Computed values

Crystal  Case  Functional  Remark  Nearest-neighbor N-Cu distance (shortest) [Å]  Bader charge on the nitrogen solute [e]  Expansion normal to the boundary relative to the clean boundary [Å]
N at the Σ9 (114)[1-10] symmetric tilt grain boundary in fcc Cu  interstitial, 0.92 solute atoms per nm²  DFT (r2SCAN)  a lower structure may exist  1.95  -1.23  0.08